First-principles data

1. CH$_3$CH$_2$OH* → CH$_3$CH$_2$O* + H* on Rh(111) at a MeCp precoverage of 1.9 nm⁻², 1.57 nm² of surface per periodic cell: harmonic transition-state theory on rev-vdW-DF2 (remark: this method missed its lab check on clean surfaces' barriers) log10 of the forward rate constant in s⁻¹ (200 °C) 8.0, log10 of the forward rate constant in s⁻¹ (300 °C) 8.8, log10 of the forward rate constant in s⁻¹ (400 °C) 9.3, log10 of the backward rate constant in s⁻¹ (300 °C, per site at unit coverages) 7.1
2. ruthenium (No. 225), under [111] uniaxial compressive stress: RPBE (remark: past the first instability in r2SCAN) true compressive stress (at 6% compressive strain) 39.3 GPa, true compressive stress (at 8% compressive strain) 53.8 GPa, true compressive stress (at 10% compressive strain) 68.0 GPa, true compressive stress (at 12% compressive strain) 80.5 GPa, true compressive stress (at 14% compressive strain) 88.1 GPa, true compressive stress (at 16% compressive strain) 85.8 GPa
3. antipolar orthorhombic (Pbca) Hf0.5Zr0.5O2 with Be on 3.12% of the cation sites and compensating vacancies on 1.56% of the O sites, clamped to the polar phase's (111) plane at +2% biaxial strain, in its own lowest orientation, one quasi-random Zr16Hf15BeO63 cell: HSE06 on r²SCAN+rVV10 geometries (remark: not checked against measurements) energy relative to the polar Pca21 film 16.7 meV per formula unit
4. amorphous In-Zn-O with In:Zn = 5:1, O atom (bonded to 4 In; 2.80 Å from the defect) at an O vacancy (charge 0; the missing O was bonded to 2 In and 1 Zn; nearest metals In at 1.2 Å, In at 2.1 Å, Zn at 2.2 Å, Zn at 3.1 Å and In at 3.4 Å): HSE06 on r²SCAN geometries (remark: such values missed their lab check; a learned potential made the glass) quadrupole coupling C_Q of ¹⁷O 2.34 MHz
5. amorphous Ga-Zn-O with Ga:Zn = 1:1, Zn atom (bonded to 4 O; 3.23 Å from the defect) at interstitial H (charge +1; as a hydroxyl; nearest metals Ga at 2.4 Å, Zn at 2.6 Å, Zn at 2.9 Å, Ga at 3.2 Å and Zn at 3.2 Å): HSE06 on r²SCAN geometries (remark: such values missed their lab check; a learned potential made the glass; includes a lasting rearrangement of the glass) quadrupole coupling C_Q of ⁶⁷Zn -27.4 MHz
6. gaseous YEt2(NH2), name: amidodiethylyttrium: ωB97M-V//ωB97X-D3(BJ) change in the cation's energy on relaxing from the neutral's geometry (the cation is rearranged) -0.81 eV
7. monoclinic ZrO2 (P21/c), La on Zr's site next to Nb on Zr's site, charge -1, spin 1/2, about C1 symmetry, nucleus: Nb with 7 O at 1.98 to 2.29 Å, part of the defect and with the most spin: PBEsol on HSE06 geometries net spin on the atom (in its Voronoi cell) 0.631 electrons
8. SiMe3(NMe2) adsorbed on bare 4H-SiC(11-20), coverage 0.93 per nm², reacted: split into SiC4H12N (on C and Si) and CH3 (on Si), 1 Si-C bond opened: r²SCAN+rVV10 (remark: this method missed its lab check; other products may be lower) reactive adsorption energy from the gas (negative if exothermic) -4.23 eV
9. AlSb (F-43m) with Te on 6.25% of the Sb sites (1.1×10²¹ cm⁻³), periodic array of neutral dopants, at the undoped r2SCAN+rVV10 lattice, no spin-orbit coupling: r2SCAN (remark: not checked against measurements) Fermi level above the conduction band edge (undoped host with as many electrons in rigid bands) 0.271 eV, density of states at the Fermi level (undoped host with as many electrons in rigid bands) 7.4e+21 per eV per cm³
10. LaF$_3$(0001) surface, ligand transfer F* + B(NMe2)3 → NMe2* + BF(NMe2)2, which hands NMe2 to a top La atom (originally bonded to 9 F), simulation cell with a 1.33 nm² cross-section parallel to the surface: ωB97M-V//r²SCAN+rVV10 (remark: not checked against measurements; other bonds change too) reaction energy (from the separated reactants to the separated products) 1.20 eV, reaction energy (from the separated reactants to the adsorbed products, before desorption) 0.71 eV, desorption energy of the gaseous product 0.49 eV
11. a single Co adatom on two layers of pseudomorphic Nb on Ta(110): transition-state theory on RPBE with r²SCAN+rVV10's prefactor (remark: not checked against measurements; functionals disagree on its spin; the added element's arrangement is assumed) rate per path of hopping in the easiest direction (25 °C) 750000 s⁻¹, rate per path of hopping in the easiest direction (100 °C) 1.4e+07 s⁻¹, rate per path of hopping in the easiest direction (250 °C) 4.1e+08 s⁻¹, rate per path of hopping in the easiest direction (400 °C) 2.7e+09 s⁻¹
12. amorphous InGaZnO_x (In/Ga/Zn molar ratio 2/3/1), In atom (bonded to 5 O; 3.59 Å from the defect) at interstitial H (charge -1; as H on metal; nearest metals Zn at 1.7 Å, Zn at 2.0 Å, In at 2.4 Å, In at 2.8 Å and Ga at 3.6 Å): r2SCAN (remark: not checked against measurements; a learned potential made the glass; usually not the lowest form at this charge; includes a lasting rearrangement of the glass; without the cell's charged background, about 0.2 eV higher per unit of positive charge; with the core hole its sign may differ) initial-state In 1s binding-energy shift (relative to its element's mean in the defect-free film) -0.13 eV, initial-state In 1s binding-energy shift (relative to the same atom without the defect) 0.05 eV
13. Ru_3 cluster on the clean GaAs(110) surface, putative ground state, reactive adsorption included: r²SCAN+rVV10 (remark: this method missed its lab check; an atom lies within the surface; it reacts with the surface, and a lower structure may well be missing) binding energy per atom against isolated adatoms (positive if bound) 0.99 eV
14. Si(100)-(2×1):H, one H per surface dimer atom, reaction Si-H* + VO(OiPr)3 → Si-VO(OiPr)2* + iPrOH (ligand exchange on a hydrogen-ended surface), cell cross-section 1.18 nm² parallel to the surface: r²SCAN+rVV10 zero-point correction to the adsorption energy before reaction 0.00 eV, zero-point correction to the reaction energy (from the separated reactants to the separated products) 0.09 eV
15. IrF6 adsorbed on Ir(211) precovered with 5.5 H per nm², 1.09 nm² cell: optB88-vdW//rev-vdW-DF2 (remark: the same calculation in rev-vdW-DF2 missed its lab check on clean surfaces; an adsorbed state may be short-lived; it binds differently on the clean surface) change in adsorption energy from the clean surface (positive if weaker) 0.80 eV
16. reaction 1.723 W(s) + HCOOH(g) → 0.04255 W17O47(s) + WC(s) + H2(g): optB88-vdW//rev-vdW-DF2 (remark: not checked against measurements) electronic reaction energy -3.01 eV, reaction free energy with each gas at 1 bar (200 °C) -2.86 eV, reaction free energy with each gas at 1 bar (300 °C) -2.78 eV, reaction free energy with each gas at 1 bar (400 °C) -2.71 eV